Ta<sub>11</sub>MoIr<sub>12</sub> [Cm] was studied in SCAN+rVV10, where its density of electronic states g(E) within roughly 0.4 eV on either side of the Fermi level equals 0.687 states/eV per atom.
Within MACE-MPA-0 (machine-learned potential), Sb substituting for Bi in NiBi2 [Pa-3] (1 in 16) is found to have an energy of substitution of -0.3 eV.
Within r2SCAN+rVV10, Fe4CoNi3 [I4/mmm] is found to have a total spin magnetic moment of the cell of 60.97 μB and a max. atomic spin moment m<sub>s</sub> of 2.983 μB.
Within DFT-LDA, SrZrPd<sub>2</sub> [P4/mmm] (remark: doubtful: it includes the strain energy of another functional's geometry) is found to have an enthalpy of formation of -0.6 eV atom⁻¹.